First-principles data

* Zr₂TiMo₃N₆ (P312, #149), neutral v_Zr defect (site 1 of 2), 36-atom simulation cell: GGA-PBEsol density of states N(E) averaged over approximately EF ± 0.4 eV 0.369 states/eV per atom
* tetragonal yttrium dicarbide: r²SCAN density of states N(E) averaged over approximately EF ± 0.4 eV 0.246 states/eV per atom
* Ag₃GaAl₂ (Pmmn, #59), neutral v_Ag defect (site 1 of 2), 24-atom simulation cell: HSE (remark: doubtful) density of states N(E) averaged over approximately EF ± 0.4 eV 0.214 states/eV per atom
* Sc₄SbS₃ (P6₃/mmc, #194), Pb_Sb defect, substituted fraction x = 1/6: OFR2 density of states N(E) averaged over approximately EF ± 0.4 eV 0.528 states/eV per atom
* TiTaMoRu (F4̄3m, #216), neutral Ta_Ti defect, 32-atom simulation cell: HSE density of states N(E) averaged over approximately EF ± 0.4 eV 0.568 states/eV per atom
* Cu3Au-type Ni₃In, Ga_In defect, substituted fraction x = 1/8: r²SCAN density of states N(E) averaged over approximately EF ± 0.4 eV 0.737 states/eV per atom, spin polarization near the Fermi level -50.15 %, total spin magnetic moment of the cell 7.133 μB, largest local magnetic moment (spin contribution) 0.376 μB
* PtSeTe (P3m1, #156), neutral Te_Pt defect (site 5 of 5), 45-atom simulation cell: optPBE-vdW density of states N(E) averaged over approximately EF ± 0.4 eV 0.363 states/eV per atom
* La₂ScIr₄Ga₃ (C222, #21): rev-vdW-DF2 density of states N(E) averaged over approximately EF ± 0.4 eV 0.558 states/eV per atom
* Hf2ZrTi5N8 (R3m): HSE density of states N(E) averaged over approximately EF ± 0.4 eV 0.313 states/eV per atom
* Co₅NiAl₆ (P2/m, #10): SG4 density of states N(E) averaged over approximately EF ± 0.4 eV 0.546 states/eV per atom
* SrMg4La5 (P4/mmm), neutral Mg vacancy (site 1 of 2), 40-atom cell: GGA-PBEsol density of states N(E) averaged over approximately EF ± 0.4 eV 1.239 states/eV per atom
* Ti₃VN₄ (Pm3̄m, #221): GGA-PBEsol density of states N(E) averaged over approximately EF ± 0.4 eV 0.539 states/eV per atom, spin polarization near the Fermi level 13.31 %, Voigt–Reuss–Hill shear modulus 202.8 GPa, modulus of elasticity (Hill average) 498.8 GPa, max. Γ phonon freq. (computed cell) 578.5 cm^-1, largest local magnetic moment (spin contribution) 0.533 μB
* CaAg₂Sn₂ (Fmmm, #69): HISS density of states N(E) averaged over approximately EF ± 0.4 eV 0.304 states/eV per atom
* Zr₃Pt₂PdZn₃ (P31m, #157), Hg_Zn defect, substituted fraction x = 1/9: r²SCAN density of states N(E) averaged over approximately EF ± 0.4 eV 0.586 states/eV per atom
* Sr₂PdCuAs₂ (P6̄m2, #187), La_Sr defect, substituted fraction x = 1/8: GGA-PBEsol (remark: doubtful) density of states N(E) averaged over approximately EF ± 0.4 eV 0.215 states/eV per atom
* Mn5Si3-type Y₅Si₃, Ca_Y defect (15-fold site), 5% Ca-doped: OFR2 density of states N(E) averaged over approximately EF ± 0.4 eV 0.607 states/eV per atom
* Zr₆PdSn₂ (P31m, #157), neutral v_Sn defect, 27-atom simulation cell: GGA-PBEsol density of states N(E) averaged over approximately EF ± 0.4 eV 1.069 states/eV per atom
* Y₉In₃N₂ (P3̄m1, #164), Cl_N defect, substituted fraction x = 1/4: HISS density of states N(E) averaged over approximately EF ± 0.4 eV 0.652 states/eV per atom
* Pt7PdGe2Si6 (Pm), neutral Pt interstitial, 32-atom cell: HSEsol density of states N(E) averaged over approximately EF ± 0.4 eV 0.199 states/eV per atom
* Ta₃WS₇Se (Cm, #8), I_S defect (site 6 of 7), substituted fraction x = 1/21: BEEF-vdW density of states N(E) averaged over approximately EF ± 0.4 eV 0.504 states/eV per atom
* Ta4CoP (P4/mcc), As substituting for P, 1 in 4: r²SCAN density of states N(E) averaged over approximately EF ± 0.4 eV 0.625 states/eV per atom
* ordered Sr₀.₅Ca₀.₅Si₂ (P3̄m1, #164), Na_Ca defect, substituted fraction x = 1/4: vdW-DF-C09 density of states N(E) averaged over approximately EF ± 0.4 eV 0.204 states/eV per atom
* UNi₂P₂ (I4/mmm, #139), neutral v_P defect, 25-atom simulation cell: GGA-PBEsol density of states N(E) averaged over approximately EF ± 0.4 eV 1.345 states/eV per atom, spin polarization near the Fermi level 46.49 %, total spin magnetic moment of the cell 7.49 μB, largest local magnetic moment (spin contribution) 1.389 μB
* Ti6PtGe2 (P-62m), neutral Ti vacancy (13-fold site), 27-atom cell: HSE density of states N(E) averaged over approximately EF ± 0.4 eV 0.758 states/eV per atom
* ordered Si₃.₅Ge₁.₅C₂ (P1, #1), P_C defect (site 1 of 4), substituted fraction x = 1/8: GGA-PBEsol density of states N(E) averaged over approximately EF ± 0.4 eV 0.190 states/eV per atom
* YPt₃Ni₂ (P6/mmm, #191), Fe_Ni defect, substituted fraction x = 1/12: GGA-PBEsol density of states N(E) averaged over approximately EF ± 0.4 eV 0.880 states/eV per atom, spin polarization near the Fermi level -3.60 %, total spin magnetic moment of the cell 2.816 μB, largest local magnetic moment (spin contribution) 2.742 μB
* Ir2Co2PtAl5 (P-1): GGA-PBEsol density of states N(E) averaged over approximately EF ± 0.4 eV 0.371 states/eV per atom
* HfRh6SiP3 (P-6): LDA density of states N(E) averaged over approximately EF ± 0.4 eV 0.462 states/eV per atom
* Ti₇TaC₄ (R3m, #160): r²SCAN density of states N(E) averaged over approximately EF ± 0.4 eV 0.546 states/eV per atom
* Ca₂Ru₂O₇ (I4₁/amd, #141), Pb_Ru defect, substituted fraction x = 1/8: r²SCAN density of states N(E) averaged over approximately EF ± 0.4 eV 0.661 states/eV per atom
* Zr₂PtNi₂ (P4/mbm, #127), Au_Pt defect, substituted fraction x = 1/6: r²SCAN density of states N(E) averaged over approximately EF ± 0.4 eV 0.640 states/eV per atom
* Cu₂ZnAlTe₄ (I4̄2m, #121), S_Te defect, substituted fraction x = 1/16: r²SCAN density of states N(E) averaged over approximately EF ± 0.4 eV 0.443 states/eV per atom